Computed values

bare W(110) surface, (cyclopentadienyl)tris(dimethylamido)zirconium adsorbed, 1.13 nm² cell / transition-state theory on rev-vdW-DF2//r2SCAN+rVV10 (remark: this method missed its lab check on desorption; crowded by its periodic images; the adsorbed molecule has a nearly broken bond) / activation energy of non-dissociative desorption at 250 °C (Arrhenius): 3.75 eV / base-10 logarithm of the rate constant for desorption of the intact molecule in s⁻¹ at 150 °C: -22.8 / base-10 logarithm of the rate constant for desorption of the intact molecule in s⁻¹ at 250 °C: -14.2 / base-10 logarithm of the rate constant for desorption of the intact molecule in s⁻¹ at 350 °C: -8.4 / base-10 logarithm of the rate constant for desorption of the intact molecule in s⁻¹ at 450 °C: -4.3